DFT results

crystal  space group  system  theory  remark  result
perovskite BaZrO3 with 1 Al_Zr and 1 Ta_Zr substitutions in 8 formula units  -  lowest arrangement found, stress-free, space group Pm-3m  r2SCAN+rVV10  not checked against measurements  Zr effective coordination number 6; maximum Zr displacement from the ideal position 0.00 Å; average distance from Al to its bonded neighbors 2.006 Å; shortest Al–X bond (X = any bonded atom) 2.006 Å; Al effective coordination number 6; maximum Al displacement from the ideal position 0.00 Å
perovskite (SrTiO3)_8 containing 4 substitutional Ca at Sr positions  -  one SQS realization, (111) film biaxially strained by +2%, symmetry P1  PBEsol  not checked against measurements  lowest optical phonon frequency ω(Γ) for the 40-atom cell with no LO-TO correction 38 1/cm; highest optical phonon frequency at q = 0 (40-atom cell, no non-analytical correction) 794 1/cm
Si(111), with one H on each top Si atom  -  ordered monolayer of the alkene C13H27N (Si-H* + R-CH=CH2 → Si-CH2CH2R*, R = 11-aminoundecyl), 3.91 molecules per nm², 2 per cell  rev-vdW-DF2  this kind of calculation missed its lab check; such changes were mostly too negative  ΔΦ (vacuum level shift, no band bending) -1.52 eV
an intermediate of the gas-phase protolysis Ru(CH2CHCH2)2(cod) + HCl → Ru(CH2CHCH2)(cod)Cl + CH3CHCH2  -  singlet, whose only reacting bonds are the old Ru-C and the new H-C; cod: 1,5-cyclooctadiene  r2SCAN-D4//ωB97X-D3(BJ)  not checked against measurements  relative enthalpy ΔH at 298 K (isolated reactants taken as zero) 60.8 kJ mol⁻¹
MoF5 + (CH3)2NNH2 → Mo(CH3N(CH3)NH)F4 + HF (protonolysis, gas phase)  -  -  PBE0-D3(BJ)//ωB97X-D3(BJ)  the same calculation in ωB97M-V missed its lab check on activation energies; the saddle lies below the separated products  enthalpy barrier at 298 K with respect to the free reactants on the doublet potential energy surface -72.0 kJ mol⁻¹
the reaction [CH3][N]1[SiH2]2[N]([CH3])[C]12[CH3]* → [CH3][N]1[SiH]2[N]([CH3])[C]12[CH3]* + H* on Ni/Si-terminated NiSi(010) (axes b < a < c)  -  -  rev-vdW-DF2  this method missed its lab check; a bond is so stretched that an adsorbate may be little more than its pieces  activation energy from the adsorbed reactant 0.17 eV
B3-type ZnO with cation-site occupancies of 8.33% Na and 8.33% Y  -  zero pressure, one Zn40Na4Y4O48 SQS  r²SCAN  the same calculation in HSE06 missed its lab check  theoretical bandgap energy (counting any defect levels) 1.39 eV
wet-etch reaction in which aqueous OH⁻ breaks the Ge-Ge bond of germanium modeled as a Ge(GeH3)(OH)2-GeH3 cluster  -  2 additional explicit H₂O, etchant at 1 mol L⁻¹, associative reaction path  ωB97M-V/SMD//B3LYP-D4  this method missed its lab check  reactant-complex free energy at 25 °C, referenced to the free reactants -1.8 kJ mol⁻¹; Gibbs free energy change at 25 °C from the separated reactants to transition state 1 (Ge-O bond-forming step) 26.5 kJ mol⁻¹; relative Gibbs energy of intermediate 1 (adduct, 25 °C, separated reactants = 0) 17.9 kJ mol⁻¹; G(TS2) − G(separated reactants) for the Ge–Ge bond-breaking step at 25 °C 38.9 kJ mol⁻¹; Gibbs free energy change at 25 °C from the separated reactants to the second intermediate, with the bond broken and a new group bonded to the central atom 37.6 kJ mol⁻¹; TS3 free energy referenced to the free reactants (H transfer, 25 °C) 60.2 kJ mol⁻¹
clean (-111)-oriented monoclinic HfO2 surface  -  C atom (in C11H10Co2O5; bonded to 2 C and 2 Co) of the adsorbed product of the step CCTBA → CO* + C11H10Co2O5* (CCTBA dissociates at its Co-C bond), 0.76 nm⁻² coverage  r2SCAN+rVV10  the product may have lower forms  shortest C–C bond 1.34 Å; max. C-C bond distance 1.50 Å; shortest C-Co bond distance 1.94 Å; largest bonded C–Co distance 1.99 Å; height along the surface normal, measured from the adsorbate-free slab's topmost heavy atom 3.2 Å
hydroxylated wurtzite ZnO(0001), with 5.6 bridging OH per nm²  -  surface Zn atom (bonded to H and 3 O; 1.0 Å below the adsorbate-free surface's top heavy atom) beside reacted SiHMe3 (split into C3H9Si (on O) and H (on Zn)), coverage 0.92 per nm²  r2SCAN ΔSCF on r2SCAN+rVV10 geometries  its lab check passed, but had no case like this; the slab has an unscreened polarization field; other products may be lower  screening component of the substrate-referenced zinc 2p3/2 binding-energy shift -0.24 eV
a-Ga-Zn-O (cation ratio Ga:Zn = 5:1)  -  Ga atom (bonded to 4 O at 1.82 to 1.90 Å) (the higher in coupling of 2 such), defect-free quenched configuration #5  r²SCAN  such values missed their lab check; a learned potential made the glass  ⁷¹Ga quadrupole coupling constant (C_Q) 18.1 MHz; asymmetry parameter η of the electric field gradient tensor 0.85
HCHO(a) → HCO(a) + H(a) on the Ir(111) surface with a preadsorbed chlorine density of 7.8 atoms/nm²  -  A = 1.03 nm²  RPBE//rev-vdW-DF2  the layer rearranges into a higher form than its reference, and a lower one may exist; the search may have missed a lower arrangement of the layer; the clean surface's value is doubtful  ΔEa,app (covered − clean), with gas-phase reference states 1.16 eV
a-In-Zn-O (cation ratio In:Zn = 2:1)  -  In atom (with a share of the trapped electrons; neighbours O at 2.18, 2.18 and 2.21 Å; nearest metal Zn at 2.76 Å; 2.22 Å from the defect) at an O vacancy (charge 0; the missing O was bonded to 1 In and 3 Zn; nearest metals Zn at 1.9 Å, In at 2.2 Å, Zn at 2.3 Å, Zn at 2.3 Å and In at 3.3 Å)  r2SCAN ΔSCF  not checked against measurements; a learned potential made the glass; includes a lasting rearrangement of the glass  In 3d core-level binding energy shift relative to the In average in the defect-free film -0.03 eV
Al8SbAs7  F-43m  interstitial Ta, an ordered alloy  r²SCAN  -  Ta–Al nearest-neighbour bond length for charge +2 2.69 Å; Ta–Al nearest-neighbour bond length for charge +1 2.62 Å; Ta–Al nearest-neighbour bond length for charge 0 2.56 Å
single F-for-Al substitution in the terminating Al plane of NiAl(100)  -  -  r2SCAN+rVV10 on rescaled rev-vdW-DF2 geometries  the same calculation in rev-vdW-DF2 missed its lab check on pure metals; the clean slab may be magnetic; metastable, as the impurity lies over 1 eV lower away from the site  E_sub (F from HF(g) − ½H2(g), Al to Al(s)) 1.87 eV
monoclinic ZrO2  P21/c  carbon at an interstitial site, N↑ − N↓ equivalent to 1 μB at q = +3 and 0 μB at q = +2, higher-lying local minimum at q = +3  DD-r2SCAN  one charge is never the lowest (negative U); the host also self-traps holes; such barriers missed their lab check, and real ones can be far lower  Marcus barrier for valence-band hole capture by the +2 charge state 0.00 eV
(001)-oriented polar orthorhombic HfO2 (space group Pca2_1) between short-circuited (110)-oriented molybdenum electrodes  -  monodomain film of 8 cation layers, body-centered cubic molybdenum strained to match it, abrupt interfaces, cubic fluorite as the nonpolar reference  LDA on r2SCAN+rVV10 geometries  not checked against measurements  Ez in the film (+z along the out-of-plane polarization) 2.4 MV/cm
a-Si3N4 with 4.3 NH2 sites/nm² and 4.3 NH sites/nm²  -  band of the C-H stretch of CH3 bonded to N (the 3rd highest in wavenumber of 3 such; one mode per cell) at the reacting site after the step N-H* + Hf(NMe2)4 → N-Hf(NMe2)3* + HNMe2, simulation cell of 1.2 nm²  PBEsol  not checked against measurements; one small patch, and a learned potential made the glass; the product may have lower forms  IIR per cell (E ⊥ surface) 0.1 km/mol
Si3H8(ads) → SiH3SiH2SiH2(ads) + H(ads) on Si-terminated CoSi2(111) at a Cp precoverage of 4.0 nm⁻²  -  A = 1.49 nm²  RPBE//rev-vdW-DF2  the layer has a lower arrangement that the search missed; the clean surface's cell may differ in width; the clean surface's value is doubtful  ΔEa,app (covered − clean), with gas-phase reference states 1.64 eV
reaction AlH3(N(CH3)3)* → AlH2(N(CH3)3)* + H* on Al/Ir-terminated IrAl(110) precovered with 3.9 Al per nm²  -  A = 1.02 nm²  harmonic transition-state theory on optB88-vdW//rev-vdW-DF2  the same calculation in rev-vdW-DF2 missed its lab check on clean surfaces' barriers; the barrier may be far too high, as the path may not begin at the reactant's lowest pose; the saddle has no imaginary mode on a rigid slab; an earlier saddle may be higher; may be too fast, as any rise to the separated fragments isn't counted  log10 of the fraction of gas-phase collisions with the surface that lead to reaction at 300 °C 0.0
cubic diamond (C)  -  complex formed by a magnesium substitutional and a germanium substitutional, charge +1, spin 1/2, about Cs symmetry, nucleus: Ge with 4 C at 1.85 to 2.35 Å and 1 Mg at 2.25 Å, part of the defect, 2.45 Å from the atom with the most spin  PBEsol on HSE06 geometries  -  e²qQ/h of ⁷³Ge -57.5 MHz; spin density integrated over the atom's Voronoi cell 0.007 electrons
oxygen vacancy with incorporated sulfur near the interface between amorphous Al2O3 and the amorphous In3GaZn2O8 beneath it  -  at a depth of 0.4 Å in amorphous Al2O3 from interface 1  r²SCAN  one site in one model; a metastable level in HSE06; the glass itself may hold the carrier; the passivant doesn't stay bonded at the defect; includes a wider rearrangement of the stack; its depth differs with its charge; the same calculation in HSE06 missed its lab check  defect level (+6/+5) above EV of a-In3GaZn2O8 0.32 eV
three-N-backbonded Ga dangling bond plus SH near the interface between Si3N4 and the polar faces of GaN  -  0.6 Å from the Si3N4/Ga-face GaN(0001) interface (interface 1), on the GaN side  HSE06  one site in one model; shallow levels aren't counted; a lower structure may be missing; the passivant also bonds to other atoms; a nearby site is lower; a lower state of another sort isn't counted; its depth differs with its charge  equilibrium charge state with EF = E_VBM of GaN 2 e; thermodynamically stable charge state at EF = E_CBM in GaN 0.00 e
Co  Fm-3m  Cu_Co-O_i pair, 108-site cell, d_pair = 3.95 Å, 1 host neighbor in common, CN(O–Co) = 6  RPBE on rescaled r2SCAN geometries  not checked against measurements  Eb (positive if bound) -0.027 eV
Ni2Al3  P-3m1  W impurity, chemical-potential range limited by precipitation of the pure elements or by vacancies forming spontaneously, without other compounds as competing phases  RPBE on r2SCAN geometries  the same calculation in r2SCAN missed its lab check; this route is in doubt  Q (V_Ni mechanism, equilibrium, Ni-rich, from the most stable site) 5.51 eV; equilibrium activation energy Q for diffusion via Ni vacancies in the Al-rich limit, measured from its lowest-energy site 1.92 eV
aqueous-phase water attack that cleaves the Si-C bond of a low-k carbon-doped oxide model (the Si(OH)3-CH3 cluster)  -  direct path (no adduct), 1 extra explicit water, pure water  ωB97M-V/SMD//B3LYP-D4  this method missed its lab check  electronic part (gas phase) of the Gibbs activation barrier at 25 °C 150.7 kJ mol⁻¹; continuum solvation component of the Gibbs free energy barrier at 25 °C 19.0 kJ mol⁻¹; ZPE contribution to ΔG‡ at 25 °C -0.9 kJ mol⁻¹; ΔH_therm contribution to ΔG‡(25 °C) -3.2 kJ mol⁻¹; entropic barrier −TΔS‡ at 25 °C 40.7 kJ mol⁻¹
the reaction CH3CH2OH* → CH3CHOH* + H* on Mo(110) precovered with 2.3 (EtCp) per nm²  -  1.75 nm² cell  rev-vdW-DF2  -  stretched C-H bond length in the TS geometry (bond breaking) 1.50 Å; imaginary frequency of the transition state (magnitude, rigid slab) 1061 1/cm; net Bader charge of the adsorbate at the transition state -0.42 e; ZPE correction to the forward barrier -0.16 eV
the aqueous cleavage of the Si-N bond of SiF3-NHSiH3 (a cluster model of silicon nitride) by OH⁻  -  2 further explicit waters, etchant at 1 mol/L, associative path  ωB97M-V/C-PCM//B3LYP-D4  this method missed its lab check  reactant-complex free energy at 25 °C, referenced to the free reactants -13.1 kJ mol⁻¹; free energy of TS1 (Si–O formation with H transfer) relative to the isolated reactants at 25 °C 12.6 kJ mol⁻¹; relative Gibbs energy of intermediate 1 (adduct, 25 °C, separated reactants = 0) -96.0 kJ mol⁻¹; ΔG(separated reactants → TS2) at 25 °C (H transfer) -31.9 kJ mol⁻¹; Gibbs free energy of the second intermediate (adduct) relative to the separated reactants at 25 °C -34.8 kJ mol⁻¹; product-complex free energy at 25 °C, referenced to the free reactants -116.8 kJ mol⁻¹
cleavage of adsorbed RuCl2(CO)3 to adsorbed RuCl(CO)3 plus adsorbed Cl on Ru/Si-terminated CsCl-type RuSi(110) precovered to 6.2 CH3 per nm²  -  A = 0.97 nm²  optB88-vdW//rev-vdW-DF2  the same calculation in rev-vdW-DF2 missed its lab check on clean surfaces' barriers; the surface itself rearranges; the layer rearranges into a higher form than its reference, and a lower one may exist; an adsorbed state may be short-lived; the barrier may be too high, as the path starts above the reactants' lowest state; the saddle has no imaginary mode on a rigid slab  activation energy from the adsorbed reactant 1.00 eV
non-polar orthorhombic (Pbcn) HfO2 with Ba on 3.12% of the cation sites and Mo on 3.12% of the cation sites  -  stress-free, one quasi-random Hf30BaMoO64 cell  r2SCAN+rVV10  -  effective coordination number of barium 6.8; mean bond length at Ba sites 2.540 Å; effective coordination number of hafnium 5.8; mean bond length at Hf sites 2.082 Å; effective coordination number of molybdenum 5.3; mean bond length at Mo sites 1.898 Å
surface step Al(C2H5)(CH3)* → Al(CH3)* + C2H5* on Al-terminated ZrAl3(110) with the D0₂₃ structure  -  -  rev-vdW-DF2  this method puts whole depositions too far uphill  reaction energy at infinite separation of the adsorbed species -0.19 eV
Ge(110) whose top-layer Ge atoms each carry one H  -  etch step (*Ge)(*GeH)GeH2 + H(g) → (*GeH)GeH3 + *Ge• (H• breaking the Ge-Ge back bond; once the site has reacted with 1 H2), cell area 1.36 nm²  rev-vdW-DF2//r2SCAN+rVV10  not checked against measurements  reaction energy relative to the separated reactants -1.63 eV